First-principles data

Task: estimate the r2SCAN+rVV10 result for a surface O atom (bonded to 2 Ti, and to Si of the adsorbate; level with the adsorbate-free surface's top heavy atom; one of 2 alike) beside the adsorbed product of the step SiH3* → SiH2* + H* (earlier: SiH3(NiPr2) dissociates at its bond to NiPr2) on clean anatase-TiO$_{2}$(101) slab (adsorbed at an areal density of 0.86/nm²) (remark: the product may have lower forms).
Answer: O-Ti bond length (min) 1.98 Å, largest bonded O–Ti distance 2.14 Å and O–Si(ads) bond length 1.64 Å